1. Pb3S2BrCl (space group Cm): HSE06 (remark: doubtful: it includes the strain energy of another functional's geometry) ΔE_mix vs. C2/m Pb3S2Br2 and C2/m Pb3S2Cl2 0.957 meV/atom